With DFT (r2SCAN), we obtain for TaMoAuPt (space group Pmmm) a formation enthalpy of -0.20 eV/atom.
Calculations on indium monoxide (InO) (space group I4/mmm) with hybrid DFT (HSE06) yield a theoretical VBM–CBM gap of 1.62 eV.
Calculations on Na₂HgSnS₄ (space group I4̄) with SevenNet-0 (machine-learned potential) yield a bulk modulus B0 of 29 GPa.
Calculations on Mg5TaO6 (space group C2/m) with DFT-PBEsol (remark: doubtful: a missing or small moment may come from starting with too little spin, or none) yield a lowest zone-center optical phonon frequency (negative if imaginary) of 168.5 cm^-1.